Computed values

Task: estimate the AM05 result for wurtzite ZnO in P63mc.
Answer: calculated maximum bandgap in the neighbourhood of the Fermi energy 0.810 eV and calculated energy separation between the highest filled and lowest empty states 0.810 eV
As measured, ZnO (P63mc) has a band gap of 3.4 eV (wurtzite, 300 K).

Q: What does sX-LDA give for a Pt$_{Hf}$ center in 1T-HfSe$_{2}$ (1 of 9 replaced)?
A: The calculated maximum bandgap in the neighbourhood of the Fermi energy is 0.799 eV and the calculated energy separation between the highest filled and lowest empty states is 0.799 eV.
As measured, undoped HfSe2 (P-3m1) has a band gap of 1.13 eV.